Calculated properties

formula  space group  system  theory  remark  result
TiAl5  C2/m  (010)-oriented surface, 12.8 Å film  PBEsol  -  density of states N(E) averaged over approximately EF ± 0.2 eV 0.587 states/eV per atom
BaAl2Ge2  I4/mmm  (100)-oriented surface, 4.3 Å film  HSE06  doubtful  density of states N(E) averaged over approximately EF ± 0.2 eV 0.404 states/eV per atom
ZrNbRu2  Fm-3m  (110) surface, 9.0 Å film  TASK  doubtful  density of states N(E) averaged over approximately EF ± 0.2 eV 0.473 states/eV per atom
HfRu2Si2  I4/mmm  (100) surface, 4.0 Å film  WC  -  density of states N(E) averaged over approximately EF ± 0.2 eV 0.981 states/eV per atom
Ti4InGa  C2/m  (100)-oriented surface, 13.5 Å film  mTASK  -  density of states N(E) averaged over approximately EF ± 0.2 eV 0.796 states/eV per atom
NiPo  P63/mmc  (10-10) surface, 3.6 Å film  PBEsol  -  density of states N(E) averaged over approximately EF ± 0.2 eV 0.807 states/eV per atom
Y4Au3Zn  P4/mmm  (110) surface, 10.1 Å film  r2SCAN  -  density of states N(E) averaged over approximately EF ± 0.2 eV 0.734 states/eV per atom
ScPdP  P-62m  (10-10) surface, 17.0 Å film  HSE06  -  density of states N(E) averaged over approximately EF ± 0.2 eV 0.239 states/eV per atom
TaSn3S6Se2  Pm  two-dimensional crystal, 2 layers  HISS  -  density of states N(E) averaged over approximately EF ± 0.2 eV 0.117 states/eV per atom
Hf2Ru6C  Fm-3m  (111) surface, 4.6 Å film  PBEsol  -  density of states N(E) averaged over approximately EF ± 0.2 eV 1.651 states/eV per atom
Pd2AgSb  Fm-3m  -  LDA  -  density of states N(E) averaged over approximately EF ± 0.2 eV 0.397 states/eV per atom; mean magnitude of the group velocity on the Fermi surface 7.399 10⁵ m/s
Sr2IrGa2  C2/m  (010)-oriented surface, 6.5 Å film  HISS  -  density of states N(E) averaged over approximately EF ± 0.2 eV 0.364 states/eV per atom
WAs2  C2/m  (010)-oriented surface, 8.2 Å film  r2SCAN  -  density of states N(E) averaged over approximately EF ± 0.2 eV 0.486 states/eV per atom
Rh2In5  C2/m  (100) surface, 13.2 Å film  BEEF-vdW  -  density of states N(E) averaged over approximately EF ± 0.2 eV 0.452 states/eV per atom
YZr5In6  Immm  (001)-oriented surface, 6.7 Å film  r²SCAN+D3(BJ)-ATM  -  density of states N(E) averaged over approximately EF ± 0.2 eV 1.191 states/eV per atom
MgNi2Cu3  R-3m  (0001)-oriented surface, 6.3 Å film  HSE06  doubtful  density of states N(E) averaged over approximately EF ± 0.2 eV 0.394 states/eV per atom
Ti3GaN  P4/mbm  -  r2SCAN  -  density of states N(E) averaged over approximately EF ± 0.2 eV 0.701 states/eV per atom
Ti2Nb2In  C2/m  -  MS-B86bl  -  density of states N(E) averaged over approximately EF ± 0.2 eV 1.097 states/eV per atom
Zr4GaSnC2  P-6m2  (11-20) surface, 5.0 Å film  HSE12s  doubtful  density of states N(E) averaged over approximately EF ± 0.2 eV 0.575 states/eV per atom
Y5CuTe4  I4/m  -  LDA  -  density of states N(E) averaged over approximately EF ± 0.2 eV 0.480 states/eV per atom
MnCoGa  I4mm  (100)-oriented surface, 4.4 Å film  HSE06  -  density of states N(E) averaged over approximately EF ± 0.2 eV 0.223 states/eV per atom; spin polarization P close to the Fermi level 59.86 %; largest atomic spin magnetic moment 4.175 μ_B
Sc2HfIn3  P4/mmm  (110)-oriented surface, 8.9 Å film  HSE12s  -  density of states N(E) averaged over approximately EF ± 0.2 eV 0.644 states/eV per atom
Pd2B  Pnnm  (110)-oriented surface, 10.4 Å film  r²SCAN+SOC  -  density of states N(E) averaged over approximately EF ± 0.2 eV 0.271 states/eV per atom
Sr2NiH5  I4mm  -  PBEsol  -  density of states N(E) averaged over approximately EF ± 0.2 eV 0.239 states/eV per atom; Hill shear modulus 29.20 GPa; Young's modulus (Voigt–Reuss–Hill average) 72.45 GPa; elastic tensor component C11 76.68 GPa; elastic tensor component C12 36.41 GPa; elastic tensor component C13 22.45 GPa
AuSn  Pnma  (100) surface, 8.7 Å film  TASK  doubtful  density of states N(E) averaged over approximately EF ± 0.2 eV 0.346 states/eV per atom
Hf2CuGe  P21/m  (010)-oriented surface, 5.6 Å film  r²SCAN+D3(BJ)-ATM  -  density of states N(E) averaged over approximately EF ± 0.2 eV 0.800 states/eV per atom
Nb6VPd  I4/mmm  (100) surface, 11.4 Å film  HSE06  -  density of states N(E) averaged over approximately EF ± 0.2 eV 0.748 states/eV per atom
V11Ru  Immm  (001)-oriented surface, 12.5 Å film  HSE06  -  density of states N(E) averaged over approximately EF ± 0.2 eV 0.843 states/eV per atom
PtAl3  Pnma  (100)-oriented surface, 3.4 Å film  AM05  -  density of states N(E) averaged over approximately EF ± 0.2 eV 0.446 states/eV per atom
FePtPdNi  I-4m2  -  BEEF-vdW  -  density of states N(E) averaged over approximately EF ± 0.2 eV 0.936 states/eV per atom; mean magnitude of the group velocity on the Fermi surface 2.790 10⁵ m/s; spin polarization P close to the Fermi level -56.74 %; largest atomic spin magnetic moment 3.047 μ_B
La2AgF8  C2/m  (010)-oriented surface, 5.6 Å film  r2SCAN  -  density of states N(E) averaged over approximately EF ± 0.2 eV 0.387 states/eV per atom
Mg2InN  R-3m  (11-20)-oriented surface, 4.8 Å film  TM  -  density of states N(E) averaged over approximately EF ± 0.2 eV 0.339 states/eV per atom